DFT results

[HSE06 on r²SCAN geometries] a-GaZnO (Ga:Zn = 2:1), Zn atom (neighbours O at 1.91, 1.95, 2.05 and 2.09 Å; nearest metal Ga at 2.85 Å; 5.24 Å from the defect) at an O vacancy holding one H (charge 0; as H on metal; the missing O was bonded to 2 Ga and 1 Zn; nearest metals Ga at 1.7 Å, Ga at 2.1 Å, Zn at 2.2 Å, Ga at 3.1 Å and Ga at 3.3 Å) (remark: not checked against measurements; a learned potential made the glass; it may ionize in a larger cell; the isotropic part lacks core polarization; this form is never the stable one in HSE06): isotropic part of the ⁶⁷Zn hyperfine interaction = 15.8 MHz, ⁶⁷Zn hyperfine tensor eigenvalue closest to zero = 14.9 MHz, principal value of A(⁶⁷Zn) with the second-largest magnitude = 15.1 MHz, ⁶⁷Zn hyperfine principal value (largest in magnitude) = 17.3 MHz
[RPBE] interstitial C at the Σ5(210)[001] STGB in CsCl-type RuAl, solute coverage 0.84 atoms/nm² (remark: not checked against measurements): energy of segregation from the same kind of site in bulk RuAl to the most stable site (negative if bound) = -0.63 eV
[HSE06 (partly with r²SCAN force constants) + T-matrix and Boltzmann transport] β-Ga2O3 [C2/m, No. 12], Ta_Ga, octahedral Ga site, +2 charge state, free-carrier scattering neglected, defect concentration 1×10²⁰ cm⁻³, directionally averaged (remark: the same calculation in r2SCAN missed its lab check on dopants that give free carriers; the defect's scattering is probably a little low): lattice thermal conductivity κL at 200 K = 18.2 W/m-K, lattice thermal conductivity κL at 400 K = 9.45 W/m-K, lattice thermal conductivity κL at 600 K = 6.57 W/m-K
[PBE0-D3(BJ)] gaseous SiCl3CH2CHCH2: shortest C-H distance = 1.080 Å, longest C–H bond distance = 1.09 Å, minimum C-C distance = 1.330 Å, max. C-C bond length = 1.49 Å, Si-C bond length = 1.86 Å, Si-Cl bond length = 2.04 Å
[DFT-HSE06] 4H-SiC [P63mc], B on C's site next to a vacancy of C, 4H polytype, charge 0, spin 1/2, on the quasi-cubic site of C and the quasi-cubic site of C, about C1 symmetry, nucleus: B with 4 Si at 1.92 to 1.96 Å, part of the defect, 3.53 Å from the atom with the most spin: ¹¹B quadrupolar coupling constant CQ = 0.76 MHz, ηQ = 0.37, integrated spin magnetization in the atom's Voronoi volume = 0.003 electrons, l = 1 component of the spin population in the atom's PAW sphere = 0.002 electrons
[r²SCAN ΔSCF on HSE06+D3(BJ) geometries] amorphous Al2O3 on monolayer MoS2, O atom (bonded to 2 Al at 1.71 to 1.87 Å with an angle of 90°; 0.0 Å from the defect's centre; 1.3 Å into the amorphous Al2O3 from the interface) at an O dangling bond (backed by one Al) (charge -1; 1.3 Å into the amorphous Al2O3 from the interface) in a stack (remark: atoms' shifts narrowly missed their lab check; one small model of the interface): O 1s binding energy shift relative to the average inside the defect-free amorphous Al2O3 = -2.51 eV
[DFT-r2SCAN] Cl in place of Al at the NiAl(110) / TaN(0001) (WC-type, Ta-terminated) coincidence interface, one solute per 1.51 nm² of interface, lattice-matched at 13:20 surface cells with a 16.1° twist, mismatch strain of 1.5% and -0.6% taken up by TaN (remark: this method missed its lab check; an idealized interface, with no sites tried inside the TaN; the host has moments that may be an artifact; the conductor would break within itself first): ΔW_sep per solute atom (Rice-Wang), solute on the NiAl fracture surface, negative for embrittlement = -2.18 eV, solute-induced change in the work of separation per unit area, with the solute left on the NiAl fracture surface = -0.23 J m⁻²
[detailed balance with unit sticking on r²SCAN+rVV10//rev-vdW-DF2] C2H2/Ru(10-11) (remark: the same calculation in rev-vdW-DF2 missed its lab check on binding energies): log10 of the rate constant for desorption in s⁻¹ at 200 °C = -22.4, log10 of the rate constant for desorption in s⁻¹ at 300 °C = -15.6, log10 of the rate constant for desorption in s⁻¹ at 400 °C = -10.8